Calculated properties

Task: estimate the r2SCAN result for tetragonal CuAlSnSe$_{4}$ in I$\bar{4}$.
Answer: ΔH$_{f}$ -0.61 eV atom⁻¹